{"formula": "Hf₃Fe₈Ga", "sg": "R3m, No. 160", "case": "wavelength: 633, thickness: 10", "xc": "r2SCAN", "colour coordinate b*": 4, "C* (CIE L*C*h)": 5, "integrated solar absorptance A_sol of an optically flat surface [%]": 41, "T_vis (daylight, 10 nm thick film) [%]": 18, "width of the photon-energy interval showing hyperbolic behaviour [eV]": 0.00, "reflectance difference between polarizations at 633 nm [points]": 2}
{"formula": "D019 YAl₃", "sg": "P6₃/mmc, No. 194", "case": "wavelength: 633, thickness: 10", "xc": "r2SCAN", "colour coordinate b*": -3, "C* (CIE L*C*h)": 3, "integrated solar absorptance A_sol of an optically flat surface [%]": 39, "T_vis (daylight, 10 nm thick film) [%]": 14, "width of the photon-energy interval showing hyperbolic behaviour [eV]": 0.00, "reflectance difference between polarizations at 633 nm [points]": 2}
{"formula": "Nb₃Se₄", "sg": "P6₃/m, No. 176", "case": "wavelength: 633, thickness: 10", "xc": "r2SCAN", "colour coordinate b*": 5, "C* (CIE L*C*h)": 7, "integrated solar absorptance A_sol of an optically flat surface [%]": 58, "T_vis (daylight, 10 nm thick film) [%]": 28, "width of the photon-energy interval showing hyperbolic behaviour [eV]": 0.08, "reflectance difference between polarizations at 633 nm [points]": 2}
{"formula": "Y₄CoCu₃", "sg": "Pm, No. 6", "case": "wavelength: 555, thickness: 200", "xc": "r2SCAN", "colour coordinate b*": 6, "C* (CIE L*C*h)": 6, "integrated solar absorptance A_sol of an optically flat surface [%]": 39, "T_vis (daylight, 200 nm thick film) [%]": 0.00, "width of the photon-energy interval showing hyperbolic behaviour [eV]": 0.00, "reflectance difference between polarizations at 555 nm [points]": 13}
{"formula": "FeB-type TiSi", "sg": "Pnma, No. 62", "case": "wavelength: 633, thickness: 10", "xc": "r2SCAN", "colour coordinate b*": 4, "C* (CIE L*C*h)": 4, "integrated solar absorptance A_sol of an optically flat surface [%]": 45, "T_vis (daylight, 10 nm thick film) [%]": 27, "width of the photon-energy interval showing hyperbolic behaviour [eV]": 0.00, "reflectance difference between polarizations at 633 nm [points]": 1}
{"formula": "Y₂Co₂Zn", "sg": "Immm, No. 71", "case": "wavelength: 555, thickness: 200", "xc": "PBEsol", "colour coordinate b*": -1, "C* (CIE L*C*h)": 2, "integrated solar absorptance A_sol of an optically flat surface [%]": 40, "T_vis (daylight, 200 nm thick film) [%]": 0.00, "width of the photon-energy interval showing hyperbolic behaviour [eV]": 0.00, "reflectance difference between polarizations at 555 nm [points]": 11}
{"formula": "La₆FeSn₂", "sg": "P6̄2m, No. 189", "case": "wavelength: 633, thickness: 10", "xc": "r2SCAN", "colour coordinate b*": 0.0, "C* (CIE L*C*h)": 2, "integrated solar absorptance A_sol of an optically flat surface [%]": 43, "T_vis (daylight, 10 nm thick film) [%]": 24, "average C_abs/V of a small sphere in water (λ = 400–700 nm) [μm² per μm³]": 16.2, "average C_abs/V of a small sphere in water (λ = 700–1350 nm) [μm² per μm³]": 4.2}
{"formula": "Ti2FeSi2", "sg": "C2/m", "case": "wavelength: 633, thickness: 10", "xc": "r2SCAN", "colour coordinate b*": 5, "C* (CIE L*C*h)": 5, "integrated solar absorptance A_sol of an optically flat surface [%]": 45, "T_vis (daylight, 10 nm thick film) [%]": 24, "width of the photon-energy interval showing hyperbolic behaviour [eV]": 0.00, "reflectance difference between polarizations at 633 nm [points]": 8}
{"formula": "Sc7Ga2Te2", "sg": "C2/m", "case": "wavelength: 633, thickness: 10", "xc": "PBEsol", "colour coordinate b*": 5, "C* (CIE L*C*h)": 5, "integrated solar absorptance A_sol of an optically flat surface [%]": 51, "T_vis (daylight, 10 nm thick film) [%]": 37, "width of the photon-energy interval showing hyperbolic behaviour [eV]": 0.00, "reflectance difference between polarizations at 633 nm [points]": 8}
{"formula": "ScZr₃N", "sg": "Pm3̄m, No. 221", "case": "wavelength: 633, thickness: 10", "xc": "PBEsol", "colour coordinate b*": -7, "C* (CIE L*C*h)": 8, "integrated solar absorptance A_sol of an optically flat surface [%]": 42, "T_vis (daylight, 10 nm thick film) [%]": 28, "width of the photon-energy interval showing hyperbolic behaviour [eV]": 0.00, "reflectance difference between polarizations at 633 nm [points]": 0}
{"formula": "Y₃Zr₂N₄", "sg": "P3̄m1, No. 164", "case": "wavelength: 633, thickness: 10", "xc": "PBEsol", "colour coordinate b*": 38, "C* (CIE L*C*h)": 38, "integrated solar absorptance A_sol of an optically flat surface [%]": 40, "T_vis (daylight, 10 nm thick film) [%]": 53, "width of the photon-energy interval showing hyperbolic behaviour [eV]": 0.00, "reflectance difference between polarizations at 633 nm [points]": 4}
{"formula": "La₂Te", "sg": "R3̄m, No. 166", "case": "wavelength: 633, thickness: 10", "xc": "PBEsol", "colour coordinate b*": 6, "C* (CIE L*C*h)": 12, "integrated solar absorptance A_sol of an optically flat surface [%]": 50, "T_vis (daylight, 10 nm thick film) [%]": 55, "width of the photon-energy interval showing hyperbolic behaviour [eV]": 0.00, "reflectance difference between polarizations at 633 nm [points]": 2}
{"formula": "Nb₃Cr₃N", "sg": "Fd3̄m, No. 227", "case": "wavelength: 633, thickness: 10", "xc": "PBEsol", "colour coordinate b*": 3, "C* (CIE L*C*h)": 3, "integrated solar absorptance A_sol of an optically flat surface [%]": 36, "T_vis (daylight, 10 nm thick film) [%]": 12, "width of the photon-energy interval showing hyperbolic behaviour [eV]": 0.00, "reflectance difference between polarizations at 633 nm [points]": 0}
{"formula": "Ti₄CuO₂", "sg": "Cmcm, No. 63", "case": "wavelength: 633, thickness: 10", "xc": "r2SCAN", "colour coordinate b*": 1, "C* (CIE L*C*h)": 1, "integrated solar absorptance A_sol of an optically flat surface [%]": 42, "T_vis (daylight, 10 nm thick film) [%]": 22, "width of the photon-energy interval showing hyperbolic behaviour [eV]": 0.00, "reflectance difference between polarizations at 633 nm [points]": 2}
{"formula": "Pd8AuTe2", "sg": "Pnma", "case": "wavelength: 633, thickness: 10", "xc": "r2SCAN", "colour coordinate b*": 5, "C* (CIE L*C*h)": 5.1, "integrated solar absorptance A_sol of an optically flat surface [%]": 37, "T_vis (daylight, 10 nm thick film) [%]": 24, "width of the photon-energy interval showing hyperbolic behaviour [eV]": 0.00, "reflectance difference between polarizations at 633 nm [points]": 1}
{"formula": "MoOs3", "sg": "P63/mmc", "case": "wavelength: 633, thickness: 10", "xc": "r2SCAN", "colour coordinate b*": -5, "C* (CIE L*C*h)": 6, "integrated solar absorptance A_sol of an optically flat surface [%]": 36, "T_vis (daylight, 10 nm thick film) [%]": 19, "width of the photon-energy interval showing hyperbolic behaviour [eV]": 0.00, "reflectance difference between polarizations at 633 nm [points]": 9}
{"formula": "Sc6SbSe5", "sg": "C2/m", "case": "wavelength: 633, thickness: 10", "xc": "PBEsol", "colour coordinate b*": -5, "C* (CIE L*C*h)": 5, "integrated solar absorptance A_sol of an optically flat surface [%]": 50, "T_vis (daylight, 10 nm thick film) [%]": 51, "width of the photon-energy interval showing hyperbolic behaviour [eV]": 0.00, "reflectance difference between polarizations at 633 nm [points]": 2}
{"formula": "SrCu₉Zn₂", "sg": "I4₁/amd, No. 141", "case": "wavelength: 633, thickness: 10", "xc": "PBEsol", "colour coordinate b*": 7, "C* (CIE L*C*h)": 9, "integrated solar absorptance A_sol of an optically flat surface [%]": 22, "T_vis (daylight, 10 nm thick film) [%]": 39, "width of the photon-energy interval showing hyperbolic behaviour [eV]": 0.00, "reflectance difference between polarizations at 633 nm [points]": 2}